DFT results

* gaseous GaPhCl2, name: dichloro(phenyl)gallium: binary-encounter-Bethe (BEB) theory on Hartree-Fock orbitals with an ωB97M-V threshold (remark: not checked against measurements) total cross section for ionization by electron impact at 70 eV 20.4 Å², total cross section for ionization by electron impact at 100 eV 19.9 Å², total cross section for ionization by electron impact at 200 eV 15.9 Å², total cross section for ionization by electron impact at 500 eV 9.45 Å², total cross section for ionization by electron impact at 1000 eV 5.80 Å²